* W(110), with half a layer of O in threefold hollows (2×1), reaction MoCl5 → MoCl4* + Cl* at a full inhibitor layer of butanethiol (bound by BuSH → C4H9S* + ½ H2; 5.3 per nm²), 1.70 nm² cell, gas at 10 Pa: transition-state theory on optB88-vdW//r2SCAN+rVV10 (remark: not checked against measurements; a higher saddle may lie on the way; a product has no bond to the surface, and might desorb; an inhibitor lifts off the surface, over an unknown barrier; an unconfirmed saddle; each molecule is taken to wait as the bound ion; includes a rearrangement of the surface; the adsorbed precursor is ionized, so this holds only at about one per cell; the inhibitors move aside, over an unknown barrier; the product can fall back, so it assumes a further step that takes 1 s; with estimated vibrations) log10 of the site-normalised net rate (s⁻¹) at 250 °C, parallel reactions not considered -10.9, log10 of the site-normalised net rate (s⁻¹) at 400 °C, parallel reactions not considered -10.4, log10 of the site-normalised net rate (s⁻¹) at 550 °C, parallel reactions not considered -11.0
* clean Cu(111), reaction [C7H8N]* + Ru(EtCp)2 → EtCp* + [C7H8N]Ru(EtCp) (Ru(EtCp)2 = bis(ethylcyclopentadienyl)ruthenium) at a full inhibitor layer of p-toluidine (bound by toluidine → C7H8N* + ½ H2; 4.0 per nm²), 1.48 nm² periodic slab, gas held at 10 Pa: transition-state theory on r2SCAN+rVV10 (remark: not checked against measurements; a higher saddle may lie on the way; a surface atom is drawn up, over an unknown barrier; an inhibitor lifts off the surface, over an unknown barrier; from a constrained structure, not a true saddle; the products lie above the transition state; with estimated vibrations) log10 of the site-normalised net rate (s⁻¹) at 150 °C, parallel reactions not considered -46.7, log10 of the site-normalised net rate (s⁻¹) at 250 °C, parallel reactions not considered -37.2, log10 of the site-normalised net rate (s⁻¹) at 350 °C, parallel reactions not considered -30.8
* clean Ru(0001), reaction Hf(NMe2)4 → Hf(NMe2)3* + NMe2* (Hf(NMe2)4 = tetrakis(dimethylamido)hafnium) at a full inhibitor layer of CF3C2H4SH (bound by CF3C2H4SH → C3H4SF3* + ½ H2; 5.7 per nm²), 1.57 nm² periodic slab, gas held at 10 Pa: transition-state theory on r2SCAN+rVV10 (remark: not checked against measurements; a surface atom is drawn up, over an unknown barrier; from a constrained structure, not a true saddle; the final products' energy is unknown; the inhibitors move aside, over an unknown barrier; with estimated vibrations) log10 of the site-normalised net rate (s⁻¹) at 150 °C, parallel reactions not considered -84.3, log10 of the site-normalised net rate (s⁻¹) at 250 °C, parallel reactions not considered -69.4, log10 of the site-normalised net rate (s⁻¹) at 350 °C, parallel reactions not considered -59.3
* HfO2 (amorphous, 6.7 surface F per nm²), reaction [C4H9S]* + MoO2Cl2 → Cl* + [C4H9S]MoO2Cl at a full inhibitor layer of butanethiol (bound by BuSH + F* → C4H9S* + HF; 4.2 per nm²), 1.19 nm² periodic slab, gas held at 10 Pa: transition-state theory on rev-vdW-DF2//r2SCAN+rVV10 (remark: not checked against measurements; an unconfirmed saddle; one patch of a glass that a learned potential made; the slab has a lower form; with estimated vibrations) log10 of the site-normalised net rate (s⁻¹) at 250 °C, parallel reactions not considered 2.9, log10 of the site-normalised net rate (s⁻¹) at 400 °C, parallel reactions not considered 2.2, log10 of the site-normalised net rate (s⁻¹) at 550 °C, parallel reactions not considered 1.6
* amorphous SiO2 with 4.1 OH per nm², reaction [C7H5O2]* + MoCl5 → Cl* + [C7H5O2]MoCl4 at a full inhibitor layer of benzoic acid (bound by PhCOOH + OH* → C7H5O2* + H2O; 3.4 per nm²), 1.45 nm² cell, gas at 10 Pa: transition-state theory on optB88-vdW//r2SCAN+rVV10 (remark: not checked against measurements; one patch of a glass that a learned potential made; the slab has a lower form; with estimated vibrations) log10 of the site-normalised net rate (s⁻¹) at 250 °C, parallel reactions not considered -13.2, log10 of the site-normalised net rate (s⁻¹) at 400 °C, parallel reactions not considered -10.4, log10 of the site-normalised net rate (s⁻¹) at 550 °C, parallel reactions not considered -8.6
* clean TiN(100) surface, reaction Mo(cht)(CO)3 → Mo(cht)(CO)2* + CO* (Mo(cht)(CO)3 = tricarbonyl(cycloheptatriene)molybdenum) at a full inhibitor layer of 3-hexyne (bound by hexyne → C6H9* + ½ H2; 2.8 per nm²), 1.78 nm² periodic slab, gas held at 10 Pa: transition-state theory on r2SCAN+rVV10 (remark: not checked against measurements; from a constrained structure, not a true saddle; the product can fall back, so it assumes a further step that takes 1 s; with estimated vibrations) log10 of the site-normalised net rate (s⁻¹) at 150 °C, parallel reactions not considered -25.2, log10 of the site-normalised net rate (s⁻¹) at 250 °C, parallel reactions not considered -23.3, log10 of the site-normalised net rate (s⁻¹) at 350 °C, parallel reactions not considered -22.0
* amorphous Si3N4 with 4.3×10¹⁴ cm⁻² NH2 and 4.3×10¹⁴ cm⁻² NH, reaction N-[C6H12BO2]* + Hf(NMe2)4 → N-Hf(NMe2)3* + [C6H12BO2]NMe2 (Hf(NMe2)4 = tetrakis(dimethylamido)hafnium) at a full inhibitor layer of pinacolborane (bound by HBpin + H* → BC6H12O2* + H2; 1.7 per nm²), 1.16 nm² periodic slab, gas held at 10 Pa: transition-state theory on ωB97M-V//r2SCAN+rVV10 (remark: not checked against measurements; its edge-sharing tetrahedra may be unusually reactive; one patch of a glass that a learned potential made; the slab has a lower form; with estimated vibrations) log10 of the site-normalised net rate (s⁻¹) at 150 °C, parallel reactions not considered -19.3, log10 of the site-normalised net rate (s⁻¹) at 250 °C, parallel reactions not considered -17.2, log10 of the site-normalised net rate (s⁻¹) at 350 °C, parallel reactions not considered -15.8
* amorphous Al2O3 with 7.2×10¹⁴ OH/cm², reaction O-H* + MoO2(acac)2 → O-MoO2(acac)* + Hacac (MoO2(acac)2 = bis(acetylacetonato)dioxomolybdenum) at a full inhibitor layer of bis(dimethylamino)dimethylsilane (bound by SiMe2(NMe2)2 + H* → SiC4H12N* + C2H7N; 1.8 per nm²), 1.11 nm² periodic slab, gas held at 10 Pa: transition-state theory on r2SCAN+rVV10 (remark: not checked against measurements; a higher saddle may lie on the way; an unconfirmed saddle; crowded by its periodic images; one patch of a glass that a learned potential made; the slab has a lower form; with estimated vibrations) log10 of the site-normalised net rate (s⁻¹) at 150 °C, parallel reactions not considered -5.9, log10 of the site-normalised net rate (s⁻¹) at 250 °C, parallel reactions not considered -5.6, log10 of the site-normalised net rate (s⁻¹) at 350 °C, parallel reactions not considered -5.5
* Si(100) (2×1) reconstructed surface with every dimer atom capped by one H, reaction MoO2(acac)2 → MoO2(acac)* + acac* (opening one of the surface's Si-Si bonds; MoO2(acac)2 = bis(acetylacetonato)dioxomolybdenum), 2.36 nm² periodic slab, gas held at 10 Pa: transition-state theory on rev-vdW-DF2//r2SCAN+rVV10 (remark: this method missed its lab check on sticking probabilities; a higher saddle may lie on the way; an unconfirmed saddle; other bonds change too; the product can fall back, so it assumes a further step that takes 1 s; with estimated vibrations) log10 of the site-normalised net rate (s⁻¹) at 150 °C, parallel reactions not considered -14.0, log10 of the site-normalised net rate (s⁻¹) at 250 °C, parallel reactions not considered -14.1, log10 of the site-normalised net rate (s⁻¹) at 350 °C, parallel reactions not considered -14.3, log10 of the site-normalised net rate (s⁻¹) at 450 °C, parallel reactions not considered -14.4
* O-Ru(cymene)(chd·H)*-decorated amorphous TiO2 (4.1 OH per nm²), made by O-H* + Ru(cymene)(chd) → O-Ru(cymene)(chd·H)*, reaction Ru(cymene)(chd·H)* + H2 → Ru(chd·H)(H2)* + cymene (with the co-reactant's H-H bond parted), 1.46 nm² periodic slab, gas held at 10 Pa: transition-state theory on r2SCAN+rVV10 (remark: not checked against measurements; a lower path may exist; an approximate top, which may be no true saddle; one patch of a glass that a learned potential made; with estimated vibrations) log10 of the site-normalised net rate (s⁻¹) at 150 °C, parallel reactions not considered -16.3, log10 of the site-normalised net rate (s⁻¹) at 250 °C, parallel reactions not considered -12.6, log10 of the site-normalised net rate (s⁻¹) at 350 °C, parallel reactions not considered -10.0, log10 of the site-normalised net rate (s⁻¹) at 450 °C, parallel reactions not considered -8.1